{"formula": "Pt2NiGa", "sg": "P4/mmm, No. 123", "case": "[001], [100] shear strain component = +2.25%", "xc": "HSE12s", "remark": "doubtful", "shear stress [GPa]": 2.194}